Calculated properties

## gaseous V(vinyl)Cl3, name: trichloro(vinyl)vanadium
ωB97X-D3(BJ) results
distance between the central V atom and a coordinating C atom: 1.954 Å
shortest center-to-ligand V-Cl distance: 2.130 Å
longest centre–ligand distance r$_{max}$(V–Cl): 2.149 Å
C-V-Cl bond angle (min.): 102 degrees
maximum C-V-Cl angle: 111 degrees
min ∠Cl-V-Cl: 112 degrees

## gaseous VMe4⁺, singlet, cation of: tetramethylvanadium
ωB97X-D3(BJ) results
distance between the central V atom and a coordinating C atom: 1.941 Å
min ∠C-V-C: 109 degrees
widest angle at vanadium between two V–C bonds: 110 degrees

## gaseous VCp, name: (cyclopentadienyl)vanadium
ωB97X-D3(BJ) results
distance between the central V atom and a coordinating C atom: 2.289 Å